DFT results

PBE+D3(BJ) gives MoSe$_{8}$TiZr$_{2}$ [P2/m, no. 10] a ΔH$_{f}$ of -1.01 eV/atom. LDA predicts that fluorite zirconia (remark: doubtful: it includes the strain energy of another functional's geometry) has a ΔH$_{f}$ of -3.78 eV/atom. In the lab, ZrO2 (phase not stated) shows a formation enthalpy of -1095 kJ/mol, or -3.782 eV/atom (298 K). r²SCAN gives Ca2Pd3Ge [R-3m] a ΔH$_{f}$ of -0.81 eV/atom. rSCAN gives hexagonal FeTe [P63/mmc] (remark: doubtful: it includes the strain energy of another functional's geometry) a ΔH$_{f}$ of 0.13 eV/atom. GGA-PBE gives GeIrPdSi [Pm, no. 6] a ΔH$_{f}$ of -0.47 eV/atom. GGA-PBEsol predicts that Ge2STe [P4/mmm] has a ΔH$_{f}$ of -0.08 eV/atom. revTPSS gives Be$_{4}$SeTe$_{3}$ [P-43m, no. 215] a ΔH$_{f}$ of -0.45 eV/atom. SevenNet-l3i5+D3(BJ) (machine-learned potential) gives Hf$_{2}$S$_{3}$Se [P3m1, no. 156] a ΔH$_{f}$ of -1.61 eV/atom. GGA-PBE gives Si$_{2}$TiZr [Pmn2$_{1}$, no. 31] a ΔH$_{f}$ of -0.84 eV/atom. GGA-PBEsol gives PtAu [R-3m] a ΔH$_{f}$ of 0.03 eV/atom. MS2 predicts that manganese arsenide [Pnma, no. 62] (remark: doubtful: it includes the strain energy of another functional's geometry) has a ΔH$_{f}$ of -0.34 eV/atom. In the lab, MnAs (NiAs type, P63/mmc) shows a formation enthalpy of -57.7 kJ/mol (298 K). GGA-PBE predicts that C$_{3}$Nb$_{4}$Si MAX phase (remark: doubtful: it includes the strain energy of another functional's geometry) has a ΔH$_{f}$ of -0.63 eV/atom. rev-vdW-DF2 predicts that molybdenum trioxide [Cmcm, no. 63] has a ΔH$_{f}$ of -2.06 eV/atom. In the lab, MoO3 (molybdite, Pnma) shows a formation enthalpy of -745.2 kJ/mol (298 K). LDA gives Ga$_{2}$Ge$_{3}$Te$_{6}$ [R3m, no. 160] (remark: doubtful: it includes the strain energy of another functional's geometry) a ΔH$_{f}$ of -0.13 eV/atom. GGA-PBEsol predicts that Al$_{3}$As$_{2}$BN$_{2}$ [Pmm2, no. 25] has a ΔH$_{f}$ of -0.39 eV/atom. GGA-PBEsol predicts that CoGe$_{3}$Ni$_{3}$Si [Pm, no. 6] has a ΔH$_{f}$ of -0.43 eV/atom. PET-OMAD-S (machine-learned potential) predicts that HfNbSi$_{4}$ [F222, no. 22] has a ΔH$_{f}$ of -0.63 eV/atom. GGA-PBEsol predicts that GeN$_{4}$Si$_{2}$ [P2$_{1}$/m, no. 11] has a ΔH$_{f}$ of -0.90 eV/atom. PET-MAD-S 1.6 (machine-learned potential) gives AuCuHf$_{2}$Si$_{4}$ [P-4m2, no. 115] a ΔH$_{f}$ of -0.42 eV/atom. r²SCAN predicts that CoPd$_{2}$Si$_{6}$ [I4/mmm, no. 139] (remark: doubtful: it includes the strain energy of another functional's geometry) has a ΔH$_{f}$ of -0.26 eV/atom. GGA-PBE gives NbO$_{4}$Zr [P-4m2, no. 115] (remark: doubtful: it includes the strain energy of another functional's geometry) a ΔH$_{f}$ of -2.86 eV/atom. GGA-PBEsol gives CrCs$_{3}$F$_{12}$Mn$_{2}$ [Amm2, no. 38] a ΔH$_{f}$ of -2.66 eV/atom. GGA-PBE gives Fe$_{10}$LaSi$_{10}$Tm$_{4}$ [I4/mmm, no. 139] a ΔH$_{f}$ of -0.66 eV/atom. LDA gives InN$_{2}$Sc [C2/m, no. 12] (remark: doubtful: it includes the strain energy of another functional's geometry) a ΔH$_{f}$ of -1.30 eV/atom.